## ceria (CeO$_{2}$) [Fm$\bar{3}$m, cubic], fluorine on the oxygen site, μ_F = 0 eV and μ_O = 0 eV, referenced to the elements
r2SCAN with HSE06 band edges + a polaron self-interaction correction results
remark: not checked against measurements
formation energy with Fermi level at valence band top (charge 0): -0.81 eV

## reaction TiI4* + Si* → TiI3* + SiI* on Si-terminated C54-TiSi2(111) precovered with 8.8 Si per nm², surface cell area 1.36 nm²
rev-vdW-DF2 results
Ti-I distance in the transition state (breaking bond): 2.83 Å
I-Si distance in the transition state (forming bond): 3.13 Å
magnitude of the transition state's imaginary frequency (rigid slab): 31 cm-1
net Bader charge on the adsorbate in the transition state: -0.12 e
zero-point correction to the forward barrier: -0.01 eV

## reaction CH$_{3}$NC* + O* → CH$_{2}$NC* + OH* on the Mo(110) surface
RPBE//rev-vdW-DF2 results
activation barrier from the separately adsorbed reactants: 1.75 eV

## Ta(CH$_{3}$O)$_{3}$(NH)(ads) → Ta(CH$_{3}$O)$_{3}$(ads) + NH(ads) on ε-TaN(10$\bar{1}$1) (N termination)
RPBE//rev-vdW-DF2 results
remark: the saddle has no imaginary mode on a rigid slab
activation barrier from the adsorbed reactant: 0.43 eV

## the aqueous cleavage of the Zr-N bond of ZrF3-NHZr(OH)3 (a cluster model of the oxidised surface of a nitride of Zr) by water, 3 further explicit waters, in pure water, hydrolysis
ωB97M-V/SMD//B3LYP-D4 results
remark: this method missed its lab check; the metal has fewer neighbors than in many solids, so may react far more easily than its film; the metal may hold too few waters; ωB97M-V's barriers on metals are below measured ones; forms with a further bridge, which can be much lower, were left out
gas-phase electronic part of the Gibbs energy barrier at 25 °C: 49.5 kJ/mol
continuum solvation part of the Gibbs energy barrier at 25 °C: 31.7 kJ/mol
zero-point part of the Gibbs energy barrier at 25 °C: -3.8 kJ/mol
thermal enthalpy part of the Gibbs energy barrier at 25 °C: -1.1 kJ/mol
entropic (-TΔS) part of the Gibbs energy barrier at 25 °C: 1.1 kJ/mol

## clean tetragonal SrTiO$_{3}$(001) with SrO as the outermost layer, etch step *OH + *OH → *O + H2O(g) (H2O forming from OH and a neighbouring OH; once the site has reacted with 2 HBr), 1.21 nm² surface cell
RPBE//r2SCAN+rVV10 results
remark: not checked against measurements; the initial surface may have a lower form
reaction energy (to the separated products): 0.93 eV

## 6.25 cat.% Y + 3.12 cat.% Ge co-doped tetragonal Hf$_{0.5}$Zr$_{0.5}$O$_{2}$ (P42/nmc) with compensating O vacancies on 1.56% of O sites, zero stress, one Zr$_{15}$Hf$_{14}$Y$_{2}$GeO$_{63}$ special quasirandom structure (SQS)
HSE06 on r2SCAN+rVV10 geometries results
remark: not checked against measurements
highest filled level relative to the polar Pca21 phase's (aligned at the anions): -0.16 eV
lowest empty level relative to the polar Pca21 phase's (aligned at the anions): 0.46 eV

## COOH adsorbed on Ru(0001) precovered with 11.8 O per nm², 1.02 nm² cell
rev-vdW-DF2 results
shortest bond from adsorbate O to surface Ru: 2.12 Å
shortest bond from adsorbate C to surface Ru: 2.08 Å
longest O-C bond length within the adsorbate: 1.31 Å
O-H bond length within the adsorbate: 0.99 Å

## antipolar orthorhombic (Pbca) HfO2 with Ti on 6.25% of the cation sites, clamped to the polar phase's (111) plane at +2% biaxial strain, in its own lowest orientation, one quasi-random Hf30Ti2O64 cell
r2SCAN+rVV10 results
effective coordination number of Ti: 6.2
mean bond length of Ti: 2.050 Å
effective coordination number of Hf: 6.8
mean bond length of Hf: 2.147 Å
effective coordination number of O: 3.4
mean bond length of O: 2.138 Å

## gas-phase reaction Ir(EtCp)(cod) + HF → IrF(cod) + EtCpH, cod: 1,5-cyclooctadiene
PBE0-D3(BJ) results
remark: not checked against measurements
reaction enthalpy at 298 K: 186.7 kJ/mol
reaction entropy at 298 K and 1 bar: 64 J/(mol K)

## gaseous tetrachlorooxotungsten (WOCl4), W atom (bonded to O and 4 Cl), isolated molecule
r2SCAN on r2SCAN+rVV10 geometries results
Bader charge of W (ground state): 2.55 e
Bader charge of W (with the core hole, counting its charge): 2.27 e

## Zr2InC MAX phase [P63/mmc], r2SCAN structure
HSE06 + Boltzmann transport with a constant mean free path results
remark: not checked against measurements
transverse orbital magnetoresistance Δρ/ρ (averaged over three axes, with field times mean free path at 100 T nm): 1.4 %
transverse orbital magnetoresistance Δρ/ρ (averaged over three axes, with field times mean free path at 1000 T nm): 54 %
longitudinal orbital magnetoresistance Δρ/ρ (averaged over three axes, with field times mean free path at 100 T nm): 0.22 %
longitudinal orbital magnetoresistance Δρ/ρ (averaged over three axes, with field times mean free path at 1000 T nm): 4.3 %

## Y in place of Zr at the 180° domain wall on (100) in polar orthorhombic (Pca21) ZrO2, with the tetragonal pattern kept and the polar layers in register, charge -1, defect at (0, 0, 0) of the non-polar parent's cell, one defect per 51 Å² of wall
r2SCAN+rVV10 results
remark: not checked against measurements; uncorrected for its images' field, which can attract the wall
size of its energy difference between the two domains: 0.005 eV

## 3C-SiC [F-43m], Li on C's site, charge +3, Li relaxed off the site, like an interstitial beside a vacancy, no free-carrier scattering, 1e20 defects/cm³
r2SCAN + T-matrix and Boltzmann transport results
remark: this method missed its lab check on dopants that give free carriers; may not be converged in the phonon mesh
lattice thermal conductivity at 300 K (with only the defect's mass change): 498 W/(m K)

## the gas-phase dissociative electron attachment e⁻ + ZnEtF → ZnEt⁻ + F
B2GP-PLYP-D3(BJ)//ωB97X-D3(BJ) results
remark: not checked against measurements
thermochemical threshold energy at 0 K: 4.72 eV

## the reaction Mo((CH3)3CN)* → Mo* + (CH3)3CN* on Si-terminated hexagonal MoSi2(10-11)
rev-vdW-DF2 results
remark: the saddle has no imaginary mode on a rigid slab; the barrier may be too low, as DFT didn't follow the whole path
Mo-N distance in the transition state (breaking bond): 3.31 Å
net Bader charge on the adsorbate in the transition state: -1.34 e
zero-point correction to the forward barrier: -0.01 eV

## hydrogenated amorphous silicon carbide (SiC:H) with 42% H (modelled as Si40C44H60), reaction Si-CH3 + H2O → Si-OH + CH4 of one molecule with one Si-CH3 bond, at the bond with the lowest transition state found
PBE0-D3(BJ) on r2SCAN+rVV10 geometries results
remark: barely checked against measurements; the glass is a bond-switching model; probably about 0.2 eV too low, to judge by coupled cluster on molecules
activation barrier (from the molecule's lowest state beside the bond): 1.89 eV

## the aqueous equilibrium [Co(H2O)6]²⁺ + H2P2O7²⁻ ⇌ [Co(H2P2O7)(H2O)4] + 2 H2O, ligand, in any protonation state: pyrophosphate
PBE0-D3(BJ)/SMD//B3LYP-D4 with no outer waters results
remark: the same calculation in ωB97M-V/SMD missed its lab check; the method's mean absolute error on like measurements is 8.8 log units
log10 of the binding constant at 25 °C: 13.1

## α-cristobalite SiO2(101) with 4.9 single silanols per nm², etch step (*O)3SiF + HCl(g) + NH3(g) → (*O)2SiClF + *OH + NH3(g) (HCl breaking the Si-O back bond, with NH3 as the proton's relay), 1.63 nm² cell
r2SCAN+rVV10 results
remark: the saddle covers only a later part of the step; so low a frequency is only rough
lower bound on the transition state's imaginary frequency: 84 cm-1

## polar orthorhombic (Pca21) ZrO$_{2}$ with Y on 6.25% of the cation sites and Ta on 6.25% of the cation sites, (001) film, 0% biaxial strain, one Zr$_{28}$Y$_{2}$Ta$_{2}$O$_{64}$ SQS
DFT-r2SCAN results
remark: not checked against measurements
lattice constant a: 5.290 Å
lattice constant b: 5.080 Å
lattice constant c: 5.106 Å

## gas-phase reaction [AlH2Et]2 → 2 AlH2Et
PBE0-D3(BJ) results
remark: not checked against measurements
dissociation enthalpy at 298 K: 157.2 kJ/mol
reaction entropy at 298 K and 1 bar: 190 J/(mol K)

## NH3 adsorbed on Si(100)-(2×1), with one F on each dimer atom, coverage 0.85 per nm², intact
r2SCAN+rVV10 results
deformation energy of the surface: 0.05 eV
deformation energy of the adsorbate: 0.00 eV
interaction energy of the deformed adsorbate and surface: -0.65 eV
nonlocal dispersion term of the adsorption energy: -0.12 eV
zero-point energy change on adsorption: 0.09 eV
highest harmonic wavenumber of the adsorbate: 3590 cm-1

## low-density amorphous InGaZnO$_{4}$ (5.24 g/cm³), O atom (neighbours Ga at 1.85 Å (which has 4 O), Zn at 1.98 Å (4 O), Zn at 2.00 Å (4 O), Zn at 2.29 Å (4 O); 2.15 Å from the defect) at an O vacancy (charge +2; the missing O was bonded to 1 Ga and 2 Zn; nearest metals Zn at 1.9 Å, Zn at 2.0 Å, Ga at 2.2 Å, Zn at 3.3 Å and Ga at 3.5 Å), 1 eV line broadening, absolute energy scale set by the measured peak of ZnO
r2SCAN with a full core hole results
remark: not checked against measurements; a learned potential made the glass
peak cross-section of the O K-edge absorption (1st of 2 peaks): 1.25 Mb
peak cross-section of the O K-edge absorption (2nd of 2 peaks): 0.49 Mb

## *Ta(C$_{2}$H$_{5}$)(CH$_{3}$)$_{3}$Cl → *Ta(CH$_{3}$)$_{3}$Cl + *C$_{2}$H$_{5}$ on the Al-terminated (110) facet of Al$_{3}$Ta
optB88-vdW//rev-vdW-DF2 results
remark: this method puts whole depositions too far uphill
reaction energy (each species adsorbed separately): -0.91 eV

## gas-phase DI channel e⁻ + SiOClBr → 2e⁻ + SiOBr⁺ + Cl
r2SCAN-D4//ωB97X-D3(BJ) results
remark: not checked against measurements
thermochemical threshold energy at 0 K: 13.35 eV

## gaseous IrOCl2⁺, singlet, cation of: dichlorooxoiridium
ωB97X-D3(BJ) results
Hirshfeld charge on the Ir atom: 0.68 e
Hirshfeld charge on the O atom: 0.02 e
Hirshfeld charge on each Cl atom: 0.15 e

## the reaction cyclo[C(CH3)CH2CH2CHCH]* → MeCpH* + H* on Rh(111), MeCpH: 1-methylcyclopentadiene
RPBE//rev-vdW-DF2 results
remark: not checked against measurements
reaction energy (each species adsorbed separately): -0.30 eV

## gaseous CuCl(NH2), name: amidochlorocopper
ωB97M-V without VV10//ωB97X-D3(BJ) results
remark: not checked against measurements
mean static electronic polarizability: 9.51 Å³

## gaseous AlMe2(OEt), name: ethoxodimethylaluminium
ωB97M-V//ωB97X-D3(BJ) results
remark: the ion is at best metastable
Al 3p share of the extra electron's orbital in the relaxed anion: 45 %
Al 3s share of the extra electron's orbital in the relaxed anion: 17 %
H 1s share of the extra electron's orbital in the relaxed anion: 7 %
C 2p share of the extra electron's orbital in the relaxed anion: 5 %
C 2s share of the extra electron's orbital in the relaxed anion: 4 %
share of the extra electron's orbital in the relaxed anion that lies outside the free atoms' occupied shells: 18 %

## In-Ga-Zn oxide (amorphous, 1:1:2 metal atomic ratio), O atom (neighbours Zn at 1.89 Å (which has 4 O), Zn at 1.98 Å (3 O), Zn at 2.05 Å (4 O), Zn at 2.27 Å (4 O); 2.54 Å from the defect) at an O vacancy holding two H (charge 0; as two H on metals; the missing O was bonded to 1 In and 3 Zn; nearest metals Zn at 1.8 Å, In at 2.1 Å, Zn at 2.1 Å, Zn at 2.6 Å and Zn at 3.5 Å)
HSE06 ΔSCF on r2SCAN geometries results
remark: not checked against measurements; a learned potential made the glass
core-level O 1s binding-energy shift (relative to its element's mean in the defect-free film): 0.14 eV

## self-supporting (001)-cut sheet of tetragonal anatase (I41/amd) TiO$_{2}$ made up of 6 layers of cations, equilibrium in-plane lattice, per-area values based on the as-cut area, adsorbate-free
r2SCAN+rVV10 results
remark: not checked against measurements
mean bond length in cation layer 1 (counted from the surface, mean of both faces): 1.903 Å
mean bond length in cation layer 2 (counted from the surface, mean of both faces): 1.923 Å
mean bond length in cation layer 3 (counted from the surface, mean of both faces): 1.923 Å

## thermal ALD of RhSi on Si-terminated MnP-type RhSi(011) (axes b < a < c) from RhH(PF3)4, then SiH2Cl2, doses: 10 Pa for 2 s then 100 Pa for 10 s, with 5 s purges
a mean-field microkinetic model on optB88-vdW//rev-vdW-DF2 (worse than guessing on published processes) results
remark: this model missed its lab check; growth from the precursor alone may be false; self-limited growth; not yet steady
net Rh growth per cycle (300 °C): 0.39 atoms/nm²
net Si growth per cycle (300 °C): 0.40 atoms/nm²